Within r2SCAN+rVV10, the reaction Si-O + H2O → Si-OH + H-O of one molecule with one Si-O bond in amorphous SiOCN with 11% H (modelled as Si40O40N18C10H14) (at one 1.66 Å bond picked as typical, with the attacked Si bonded to 2 O, 1 N and 1 C, and the leaving O to 2 Si at an angle of 120° to the bond) (remark: the glass is a bond-switching model; the attacked bond doesn't fully break) is found to have a zero-point energy correction to the transition-state energy relative to the free gas and the empty glass of 0.01 eV and a ZPE(products) − ZPE(free reactant molecule) − ZPE(empty glass) of 0.12 eV.

Within r2SCAN+rVV10, the reaction O-GaMe2* + O3 → O-GaMe(CH2-OOOH)* (oxidant's insertion; following O-H* + GaMe3 → O-GaMe2* + CH4; the grafted Ga is bonded to one O and one OH of the surface) on silanol-terminated SiO$_{2}$(101) in the α-cristobalite structure, α$_{OH}$ = 4.9 OH/nm² (single silanols only) (slab model with a 1.63 nm² lateral cell) is found to have a zero-point correction to E$_{TS}$, with the separated reactants as the zero of energy of -0.13 eV and a zero-point vibrational energy (ZPVE) correction to the reaction energy of the product relative to the separated reactants of 0.15 eV.

Within r2SCAN+rVV10, the reaction Si-Si + NH3 → Si-NH2 + H-Si of one molecule with one Si-Si bond in x = 1.5 composition of a-SiOₓ modeled by Si$_{44}$O$_{66}$ (at one 2.34 Å bond picked as typical, with the attacked Si bonded to 2 O and 2 Si, and the leaving Si to 4 Si at angles of 96°, 97° and 104° to the bond) (remark: the glass is a bond-switching model; the highest of 2 saddles) is found to have a zero-point energy correction to the transition-state energy relative to the free gas and the empty glass of 0.12 eV.

The reaction Zr-O + H2O → Zr-OH + H-O of one molecule with one Zr-O bond in vitreous ZrO$_{2}$ (for one 1.96 Å Zr–O bond selected for low product energy, attacked Zr coordinated by 6 O, leaving O by 2 Zr, Zr–O–Zr angle 146°) was studied in r2SCAN+rVV10 (remark: a learned potential made the glass; other bonds change too; the attacked bond doesn't fully break), where its zero-point energy correction to the transition-state energy relative to the free gas and the empty glass equals 0.00 eV and its ZPE(products) − ZPE(free reactant molecule) − ZPE(empty glass) equals 0.12 eV.

Within r2SCAN+rVV10, the reaction Si-O + HF → Si-F + H-O of one molecule with one Si-O bond in amorphous Si$_{30}$B$_{8}$O$_{72}$ (borosilicate glass, 4 B : 15 Si) (single typical site: bond length 1.63 Å, Si under attack with 4 O neighbors, departing O with 2 Si neighbors and a bond angle of 124°) (remark: the glass is a bond-switching model; the highest of 2 saddles) is found to have a zero-point energy correction to the transition-state energy relative to the free gas and the empty glass of 0.01 eV.

Within r2SCAN+rVV10, the reaction B-N + NH3 → B-NH2 + H-N of one molecule with one B-N bond in Si$_{28}$B$_{24}$N$_{54}$C$_{8}$H$_{10}$ model of amorphous SiBCN with 8 at.% hydrogen (one representative 1.58 Å bond forming angles of 103°, 106° and 136° at N, with 3 N ligands on the attacked B and 3 B and 1 Si on the leaving N) (remark: the glass is a bond-switching model; this glass's gap and easiest reactions may be those of defects) is found to have a zero-point energy correction to the transition-state energy relative to the free gas and the empty glass of 0.08 eV.

The reaction BH3(g) → BH2* + H* (dissociative adsorption; BH2 goes to the As atom and H to the Si atom) at the two atoms of one dimer (bare Si and bare As) on clean Si(001)-2×1 (2.36 nm² cell) was studied in r2SCAN+rVV10 (remark: the saddle may be that of another motion), where its zero-point correction to E$_{TS}$, with the separated reactants as the zero of energy equals 0.06 eV.

The reaction Si-O + HF → Si-F + H-O of one molecule with one Si-O bond in amorphous SiO2 with one OH group to six Si (modelled as Si36O75H6) (at one 1.61 Å bond picked for a low transition state, with the attacked Si bonded to 4 O, and the leaving O to 2 Si at an angle of 130° to the bond) was studied in r2SCAN+rVV10 (remark: the glass is a bond-switching model; the attacked bond doesn't fully break), where its zero-point energy correction to the transition-state energy relative to the free gas and the empty glass equals 0.01 eV and its ZPE(products) − ZPE(free reactant molecule) − ZPE(empty glass) equals 0.11 eV.

The reaction Si-N + H2 → Si-H + H-N of one molecule with one Si-N bond in vitreous Si$_{3}$N$_{4}$ (attack on Si bonded to 4 N, cleaving one typical 1.75 Å bond to N that links 3 Si, at 113° and 123° to that bond) was studied in r2SCAN+rVV10 (remark: a learned potential made the glass; the attacked bond doesn't fully break), where its zero-point energy correction to the transition-state energy relative to the free gas and the empty glass equals 0.15 eV and its ZPE(products) − ZPE(free reactant molecule) − ZPE(empty glass) equals 0.29 eV.

Within r2SCAN+rVV10, the reaction Si-CH3 + HBr → Si-Br + CH4 of one molecule with one Si-CH3 bond in non-crystalline SiCN hydrogenated to 39 at.% H (cell formula Si$_{36}$N$_{22}$C$_{28}$H$_{54}$) (for one typical 1.87 Å bond joining the target Si (neighbors: 1 H, 3 C) to the leaving C (neighbors: 3 H, 1 Si, angles to this bond 105°, 113° and 114°)) (remark: the glass is a bond-switching model; a higher saddle may lie on the way) is found to have a zero-point energy correction to the transition-state energy relative to the free gas and the empty glass of 0.02 eV.

Within r2SCAN+rVV10, the reaction Si-O + HF → Si-F + H-O of one molecule with one Si-O bond in low-k organosilicate glass (SiCOH) with a 1:1 CH3:Si ratio (Si$_{22}$C$_{22}$O$_{33}$H$_{66}$ supercell) (scission of one 1.64 Å bond chosen for its low-lying transition state, with 2 O and 2 C around the attacked silicon and 2 Si subtending 137° at the leaving oxygen) (remark: the glass is a bond-switching model; the highest of 2 saddles) is found to have a zero-point energy correction to the transition-state energy relative to the free gas and the empty glass of 0.03 eV.

The reaction Si-Si + H2 → Si-H + H-Si of one molecule with one Si-Si bond in amorphous Si:H at 10 at.% H concentration (cell composition H$_{12}$Si$_{108}$) (at one representative 2.33 Å bond, attacked Si coordinated to 4 Si, leaving Si coordinated to 4 Si at 89°, 111° and 134° to that bond) was studied in r2SCAN+rVV10 (remark: a learned potential made the glass; other bonds change too; some cells of the glass have a lower form), where its zero-point energy correction to the transition-state energy relative to the free gas and the empty glass equals 0.03 eV.

Within r2SCAN+rVV10, the reaction O-H* + Ru(EtCp)2 → O-Ru(EtCp)* + EtCpH (Ru(EtCp)2 = bis(ethylcyclopentadienyl)ruthenium) on TiN(111), with a full layer of O in the places of the next N, and H on one O in three (0.93 nm² cell) (remark: crowded by its periodic images; the saddle covers only part of the step) is found to have a ΔE$_{ZPE}$ of the transition state with respect to the isolated reactants of -0.03 eV.

The reaction C6H15O3Si* + H2O → Si(nPr)(OMe)3 + OH* at a full inhibitor layer of trimethoxy(propyl)silane (bound by Si(nPr)(OMe)3 → SiC6H15O3* + ½ H2; 1.9 per nm²) on clean (0001) facet of Ru (1.57 nm² of surface per supercell) was studied in r2SCAN+rVV10, where its ΔE$_{ZPE}$ of the transition state with respect to the isolated reactants equals -0.01 eV.

Within r2SCAN+rVV10, the reaction Si-O + HBr → Si-Br + H-O of one molecule with one Si-O bond in organosilicate glass (SiCOH) with CH3/Si = 2/3 (Si$_{27}$C$_{18}$O$_{45}$H$_{54}$ model) (single typical site: bond length 1.62 Å, Si under attack with 4 O neighbors, departing O with 2 Si neighbors and a bond angle of 139°) (remark: the glass is a bond-switching model; rough, as the saddle's unstable mode wasn't resolved) is found to have a zero-point energy correction to the transition-state energy relative to the free gas and the empty glass of 0.11 eV.

The reaction Si-C + H2 → Si-H + H-C of one molecule with one Si-C bond in Si$_{32}$C$_{16}$O$_{48}$H$_{32}$ supercell representing OSG (SiCOH) with one CH$_{2}$ bridge per three oxygen bridges (scission of one 1.88 Å bond chosen for its low-lying transition state, with 1 O and 3 C around the attacked silicon and 2 H and 2 Si around the leaving carbon, whose other bonds lie 107°, 108° and 117° from it) was studied in r2SCAN+rVV10 (remark: the glass is a bond-switching model; other bonds change too), where its zero-point energy correction to the transition-state energy relative to the free gas and the empty glass equals 0.14 eV.

The reaction Si-O + HF → Si-F + H-O of one molecule with one Si-O bond in amorphous Si2N2O (at one 1.64 Å bond picked as typical, with the attacked Si bonded to 1 O and 3 N, and the leaving O to 2 Si at an angle of 114° to the bond) was studied in r2SCAN+rVV10 (remark: a learned potential made the glass; the attacked bond doesn't fully break), where its zero-point energy correction to the transition-state energy relative to the free gas and the empty glass equals 0.04 eV and its ZPE(products) − ZPE(free reactant molecule) − ZPE(empty glass) equals 0.06 eV.

Within r2SCAN+rVV10, the reaction Sr-O + H2O → Sr-OH + H-O of one molecule with one Sr-O bond in vitreous SrTiO$_{3}$ (attack at Sr in 7-fold O coordination, breaking a typical 2.65 Å bond to O, which has 1 Ti and 3 Sr nearest neighbors and bond angles of 101°, 116° and 125° with that bond) (remark: a learned potential made the glass; other bonds change too; rough, as the saddle's unstable mode wasn't resolved; a higher saddle may lie on the way) is found to have a zero-point energy correction to the transition-state energy relative to the free gas and the empty glass of 0.03 eV.

The reaction C3H8(g) → CH(CH3)2* + H* (dissociative adsorption) at two neighbouring atoms of a step's edge (bare Si and bare Si) on otherwise hydrogen-covered (000$\bar{1}$) face of 4H-SiC with bilayer steps (slab model with a 2.62 nm² lateral cell) was studied in r2SCAN+rVV10 (remark: a structure isn't fully relaxed; its electronic state is in doubt), where its zero-point correction to E$_{TS}$, with the separated reactants as the zero of energy equals -0.17 eV, its ΔZPE_ads before reaction equals 0.00 eV and its zero-point vibrational energy (ZPVE) correction to the reaction energy of the product relative to the separated reactants equals -0.06 eV.

Within r2SCAN+rVV10, the reaction Si-O + H2O → Si-OH + H-O of one molecule with one Si-O bond in a-SiOC (9 at.% C, H-free, Si$_{42}$C$_{10}$O$_{64}$ supercell) (single typical site: bond length 1.63 Å, Si under attack with 4 O neighbors, departing O with 2 Si neighbors and a bond angle of 134°) (remark: the glass is a bond-switching model; the attacked bond doesn't fully break) is found to have a zero-point energy correction to the transition-state energy relative to the free gas and the empty glass of 0.00 eV and a ZPE(products) − ZPE(free reactant molecule) − ZPE(empty glass) of 0.12 eV.

Within r2SCAN+rVV10, the reaction Si-O + HF → Si-F + H-O of one molecule with one Si-O bond in vitreous Al$_{2}$SiO$_{5}$ (single site picked for low TS energy, d(Si–O) = 1.57 Å, attacked Si coordination 4 O, leaving O coordination 1 Si + 1 Al, ∠Si–O–Al = 121°) (remark: a learned potential made the glass; other bonds change too; rough, as the saddle's unstable mode wasn't resolved; the attacked bond doesn't fully break) is found to have a zero-point energy correction to the transition-state energy relative to the free gas and the empty glass of 0.04 eV.

Within r2SCAN+rVV10, the reaction Ta-O + H2 → Ta-H + H-O of one molecule with one Ta-O bond in vitreous Ta$_{2}$O$_{5}$ (attack on Ta bonded to 6 O, cleaving one typical 2.05 Å bond to O that links 3 Ta, at 108° and 124° to that bond) (remark: a learned potential made the glass; reducing the cations instead may be far more favourable; rough, as the saddle's unstable mode wasn't resolved; the attacked bond doesn't fully break; a higher saddle may lie on the way) is found to have a zero-point energy correction to the transition-state energy relative to the free gas and the empty glass of 0.16 eV.

Within r2SCAN+rVV10, the reaction Si-O + H2O → Si-OH + H-O of one molecule with one Si-O bond in vitreous Na$_{2}$Si$_{2}$O$_{5}$ (at one 1.57 Å bond between the attacked Si (bonded to 4 O) and the leaving O (bonded to 1 Si and 3 Na, at 92°, 100° and 147° to the bond), selected for its low transition state) (remark: a learned potential made the glass; other bonds change too; the attacked bond doesn't fully break) is found to have a zero-point energy correction to the transition-state energy relative to the free gas and the empty glass of 0.01 eV and a ZPE(products) − ZPE(free reactant molecule) − ZPE(empty glass) of 0.14 eV.

Within r2SCAN+rVV10, the reaction Ge-O + H2 → Ge-H + H-O of one molecule with one Ge-O bond in vitreous GeO$_{2}$ (at one 1.77 Å bond selected for low transition-state and product energies, attacked Ge coordinated by 4 O, leaving O by 2 Ge, Ge–O–Ge angle 114°) (remark: a learned potential made the glass; reducing the cations instead may be far more favourable) is found to have a zero-point energy correction to the transition-state energy relative to the free gas and the empty glass of 0.11 eV and a ZPE(products) − ZPE(free reactant molecule) − ZPE(empty glass) of 0.25 eV.